Computed values

With optB86b-vdW, we obtain for SnP6S (space group Cm, #8) a volume per atom of 20.6 Å³ per atom.